Computed values

L10 CoPt in P4/mmm, (110) surface, 9.4 Å film by GGA-PBEsol → average DOS within approximately ±0.2 eV of the Fermi level 1.412 states/eV per atom, electron spin polarization in an energy window around E_F -68.46 %, max. atomic spin moment m_s 1.980 μB